Simulation summary

Q: What does harmonic transition-state theory on rev-vdW-DF2 give for the reaction Ti(N(CH3)2)2(HCl)(NH2)* → Ti(N(CH3)2)2(NH2)* + HCl* on N/Ti-terminated TiN(100) (remark: this method missed its lab check on barriers; only an estimate, as no saddle converged; a reactant or product has no intact minimum; further bonds break past the saddle)?
A: The log10 of the rate constant of the forward reaction in s⁻¹ at 200 °C is 11.2, the log10 of the rate constant of the forward reaction in s⁻¹ at 300 °C is 11.6 and the log10 of the rate constant of the forward reaction in s⁻¹ at 400 °C is 12.0.

Task: estimate the HSE06 result for Ru_Ge in α-GeTe (space group R3m) (using elemental reference phases for the atomic chemical potentials) (remark: a hybrid suits this metal reservoir poorly; not checked against measurements).
Answer: E_form (E_F at midgap) 0.40 eV, lowest-formation-energy charge state at midgap 0.00 e, formation energy (charge 0, Fermi level at VBM) 0.40 eV, formation energy (charge -3, Fermi level at VBM) 1.67 eV and formation energy (charge -4, Fermi level at VBM) 2.33 eV

Q: What does r²SCAN+rVV10 give for a free-standing (010) film of 6 cation layers cut from monoclinic (P21/c) ZrO2 (with 1 HCl taken up on each face per 27 Å² cell) (remark: not checked against measurements; sensitive to the arrangement of H)?
A: The magnitude of the vacuum-level step across the film is 0.00 eV and the Δ(E_vac − E_VBM) relative to the bare film (bulk VBM, mean of the two faces) is 0.29 eV.

Q: What does r²SCAN+rVV10 give for a single Hf atom adsorbed on monolayer MoS2 (remark: this method missed its lab check on barriers; the search for paths was incomplete; a lower route may have been missed; the adatom is metastable, as it's lower once it enters or rearranges the surface; it may sink or react before it hops; a saddle lies slightly off the traced path; assumes that the spin changes freely along the path)?
A: The adatom migration barrier for hopping in the most favorable direction is 0.786 eV.

Q: What does optB88-vdW//r²SCAN+rVV10 give for the reaction C8H17S* → C8H17* + S* at a full inhibitor layer of 1-octanethiol (bound by OctSH → C8H17S* + ½ H2; 6.1 per nm²) on bare (111) face of copper (surface cell area 1.48 nm²) (remark: r2SCAN+rVV10 missed its lab check on layers' densities and losses; the products may lie far above their lowest places)?
A: The ΔE_rxn (adsorbed products) is 1.26 eV.

Task: estimate the PBEsol ΔSCF on r²SCAN+rVV10 geometries result for a C atom (in C14H17Ru; bonded to 3 C and Ru) of reacted Ru(EtCp)2 (split into C14H17Ru (on Ir) and H (on Ir)) on adsorbate-free Ir (111) facet (coverage = 0.98/nm2) (remark: not checked against measurements; other products may be lower).
Answer: core-level C 1s binding-energy shift (relative to C bonded to 3 C and Ru in gaseous Ru(EtCp)2, after adding the adsorbate-free surface's work function) 0.37 eV

Task: estimate the transition-state theory on HSE06-D3(BJ)//r²SCAN+rVV10 result for the etch step (*Ge)(*GeH)(*Si)Si(OH) + HBr(g) → (*Ge)(*GeH)(*Si)SiBr + H2O(g) (HBr replacing OH) on Si0.5Ge0.5(100), with OH on each dimer's Si and H on its Ge, on alternate sides of the row (at the Si that starts bonded to O at 1.66, Si at 2.36, Ge at 2.40 and Ge at 2.47 Å, whose 1.66 Å bond breaks, 1.22 nm² cell) (remark: r2SCAN+rVV10 missed its lab check on barriers; one random arrangement of the alloy).
Answer: log₁₀ of the barrier-crossing rate (s⁻¹ per free site) from the gas phase at 25 °C and 1 Torr -2.7, log₁₀ of the barrier-crossing rate (s⁻¹ per free site) from the gas phase at 250 °C and 1 Torr -0.7, log₁₀ of the barrier-crossing rate (s⁻¹ per free site) from the gas phase at 600 °C and 1 Torr 0.5, decadic logarithm of the barrier-crossing rate constant in s⁻¹ from the adsorbed state at 25 °C -0.1, decadic logarithm of the barrier-crossing rate constant in s⁻¹ from the adsorbed state at 250 °C 5.2 and decadic logarithm of the barrier-crossing rate constant in s⁻¹ from the adsorbed state at 600 °C 8.0

Task: estimate the rev-vdW-DF2 result for N at a subsurface interstitial site of Si-terminated IrSi(011) (axes b < a < c, 1.3 N atoms/nm², most stable site up to 2.15 Å deep).
Answer: lowest of the three vibrational frequencies of N (host atoms fixed) 502 1/cm, N vibrational frequency (second highest of three modes, frozen lattice) 602 1/cm and ν_max(N) (highest of 3 modes, fixed host) 758 1/cm

Q: What does ωB97M-V//r²SCAN+rVV10 give for the reaction Ag* + Cl* + CH4(g) → Ag vacancy + Ag(CH3)(g) + HCl(g) at a top Ag atom (originally bonded to 4 Cl) on AgCl (100) (1.81 nm² supercell) (remark: r2SCAN+rVV10 missed its lab check on which materials etch; the whole slab distorted, so it may not be the real surface)?
A: The overall ΔE per removed atom is 4.79 eV.

Q: What does ωB97M-V/SMD//B3LYP-D4 give for the aqueous-phase Ge–Ge cleavage reaction of GeH(GeH3)(OH)-GeH3 (a cluster model for Ge) with HF (3 additional explicit water molecules, 1 M etchant, direct pathway without adduct formation) (remark: this method missed its lab check)?
A: The G(reactant complex) − G(separated reactants) at 25 °C is 18.7 kJ mol⁻¹, the G(TS) − G(separated reactants) at 25 °C for forming Ge-F, breaking Ge-Ge and transferring 2 H is 134.2 kJ mol⁻¹ and the ΔG of the product complex vs. separated reactants (25 °C) is 1.9 kJ mol⁻¹.

Q: What does HSE06+rVV10 on r²SCAN+rVV10 geometries give for single Pb atom on freestanding 1H-MoS2 monolayer with an S divacancy formed by removing the top and bottom S atoms of one column (remark: the same calculation in r2SCAN+rVV10 missed its lab check)?
A: The E_bind at the most favourable binding site, free-atom reference, positive when bound is 3.40 eV, the energy of the transition state for crossing the sheet, with the free atom as zero is 0.50 eV, the energy at the most stable site relative to an adatom on the pristine sheet is -2.29 eV and the transition-state energy for passing through the sheet, relative to an adatom on the pristine sheet is 1.61 eV.

Q: What does HSE06 on r²SCAN geometries give for an O atom (bonded to 1 In, 1 Ga and 2 Zn; 3.91 Å from the defect) at interstitial H (charge -1; as a hydroxyl; nearest metals Ga at 2.4 Å, Ga at 2.5 Å, Zn at 2.8 Å, Ga at 2.9 Å and Ga at 3.1 Å) in a-InGaZnO4 (remark: such values missed their lab check; a learned potential made the glass; metals trap two of the electrons, and in HSE06 such forms are almost never as stable as charge +1)?
A: The NQCC C_Q for ¹⁷O is 3.87 MHz.

Task: estimate the ωB97M-V/SMD//B3LYP-D4 with no outer waters result for [Zr(C3H6NO2)(OH)3(H2O)]⁰(aq) (distorted octahedral, singlet, ligand bound by 1 amine N and 1 carboxyl O; ligand, in any protonation state: L-alaninate).
Answer: WBI of the Zr–O bond to the ligand's carboxyl group 0.48, Zr-N(amine) bond order (Wiberg) 0.32, minimum Zr–OH Wiberg bond order 0.85, highest Wiberg bond index (WBI) between Zr and a hydroxide ligand 0.88 and Wiberg bond index for Zr–O(aqua) 0.25

Task: estimate the HSE06 on r²SCAN geometries result for a Zn atom (neighbours O at 1.93, 1.99 and 1.99 Å; nearest metal Zn at 2.83 Å; 1.96 Å from the defect) at an O vacancy (charge +1; the missing O was bonded to 1 In and 2 Zn; nearest metals Zn at 1.7 Å, Zn at 2.0 Å, In at 2.4 Å, In at 3.4 Å and Zn at 3.6 Å) in amorphous indium zinc oxide with an atomic In:Zn ratio of 1:1 (remark: not checked against measurements; a learned potential made the glass; the structure isn't a minimum in HSE06; it may ionize in a larger cell; the isotropic part lacks core polarization; this form is never the stable one in HSE06).
Answer: isotropic value of the ⁶⁷Zn hyperfine A tensor 194 MHz, ⁶⁷Zn hyperfine tensor eigenvalue closest to zero 183 MHz, intermediate-magnitude principal value of the ⁶⁷Zn hyperfine tensor 186 MHz and zinc-67 principal hyperfine parameter A of largest magnitude 211 MHz

Q: What does PBE0-D3(BJ)//ωB97X-D3(BJ) give for the gas-phase dissociative electron attachment e⁻ + PhPO3H2 → C6H6O2P (SMILES O=[P](O)c1ccccc1) + OH⁻ (parent molecule: phenylphosphonic acid) (remark: not checked against measurements)?
A: The thermochemical threshold E_th(0 K) is 3.28 eV.

Task: estimate the rev-vdW-DF2 result for the elementary step MoO2(NH2)Br* → MoO2(NH)Br* + H* on β-Mo2N(001) (Mo/N termination).
Answer: breaking N-H bond distance at the TS 1.49 angstrom, abs(ν_imag) at the TS, rigid slab 1340 1/cm, net adsorbate charge at the transition state from Bader analysis -1.72 e and ΔE_ZPE‡ for the forward reaction -0.21 eV

Q: What does r²SCAN-D4/SMD//B3LYP-D4 with no outer waters give for the aqueous conversion of [Mn(C2H3N3)(H2O)5]²⁺ (octahedral, sextet, ligand bound by 1 ring N, protonated at ring N) to [Mn(C2H3N3)(H2O)6]²⁺ (pentagonal bipyramidal, sextet, ligand bound by 1 ring N, protonated at ring N) (balanced by liquid water; ligand, in any protonation state: 1,2,4-triazole) (remark: not checked against measurements)?
A: The Gibbs energy change under standard-state conditions at 25 °C is 20.7 kJ mol⁻¹.

Q: What does LAK on r²SCAN geometries give for an O atom (bonded to 3 Ga at 1.83 to 1.92 Å) in amorphous Ga2O3 (defect-free, quenched sample 1) (remark: such values missed their lab check; a learned potential made the glass)?
A: The NQCC C_Q for ¹⁷O is 5.16 MHz.

Task: estimate the PBEsol result for the body-centred cubic Mo(110) / melt-quenched TaN / body-centred cubic Mo(110) structure with a TaN thickness near 15 Å (small samples, N = 3, lowest-energy one taken, film stack named from the bottom layer upward, close-packed directions parallel) (remark: the same calculation in r2SCAN missed its lab check; a learned potential made the glass).
Answer: minimum rigid work of separation over all cuts 5.03 J m⁻², relaxed separation work at the cut weakest under rigid separation 3.59 J m⁻², rigid W_sep of the interface between lower Mo and TaN 5.53 J m⁻² and unrelaxed separation work between the TaN and the overlying Mo 6.17 J m⁻²

Task: estimate the LDA on r²SCAN geometries result for the antiphase boundary on (110) in BAs (space group F-43m) (after sliding sideways from the ideal structure) (remark: not checked against measurements).
Answer: planar fault energy 301 mJ/m²

Task: estimate the PBE0-D3(BJ)//ωB97X-D3(BJ) result for gaseous SiH3(iPr-amd) (name: (N,N'-diisopropylacetamidinato)silane) (remark: not checked against measurements).
Answer: ionization energy without geometry relaxation 7.76 eV and adiabatic ionization energy (rearranged cation) 6.87 eV

Task: estimate the rev-vdW-DF2//r²SCAN+rVV10 result for the reaction H* + H* → H2(g) (recombinative desorption) at two neighbouring rebonded atoms at a step's foot (Si-H and Si-H) on otherwise Cl-covered Si(001)-2×1 with rebonded SB steps (4.73 nm² cell) (remark: not checked against measurements).
Answer: reaction energy with products at infinite separation 2.28 eV, pre-desorption reaction energy (to adsorbed products) 2.19 eV and E_des of the gaseous product 0.09 eV

Q: What does r²SCAN+rVV10 give for the reaction Si-Si + HF → Si-F + H-Si of one molecule with one Si-Si bond in amorphous SiOₓ with x = 1.75 (modelled as Si40O70) (at one 2.29 Å bond picked for a low transition state, with the attacked Si bonded to 3 O and 1 Si, and the leaving Si to 3 O and 1 Si at angles of 100°, 109° and 120° to the bond, at the transition state) (remark: the glass is a bond-switching model; other bonds change too)?
A: The Bader effective charge of the Si being attacked is 3.10 e, the leaving Si Bader charge is 2.96 e, the Bader charge on the F atom of the molecule is -0.74 e and the transferred-H Bader charge is -0.49 e.

Q: What does r²SCAN give for H_O in alpha-Al2O3 (relaxed off-site H, interstitial–vacancy-like configuration, defect charge -1)?
A: The H···O contact distance for the 3rd to 4th closest of the O atoms adjacent to H or to its site before relaxation is 2.18 angstrom, the H–O stretching force constant for the 3rd to 4th nearest O among the neighbors of H and of its initial site is 3.8 eV/Å², the hydrogen–oxygen separation for the 5th closest O in the combined coordination environment of H and its unrelaxed site is 2.26 angstrom, the H–O bond-stretching force constant (5th closest O atom among the neighbours of H and of its original site) is 3.3 eV/Å², the interatomic distance from H to its 3rd nearest Al among the neighbours of H and of its original site is 2.53 angstrom and the H–Al stretching force constant for the 3rd nearest Al among the neighbors of H and of its initial site is -0.1 eV/Å².